{"formula": "cubic perovskite CaFeO₃", "xc": "DFT-r2SCAN", "net spin moment [μB per atom]": 0.8}
{"formula": "SmAuAs₂", "sg": "Pnma", "xc": "DFT-r2SCAN", "remark": "4f moments left out", "net spin moment [μB per atom]": 0.0}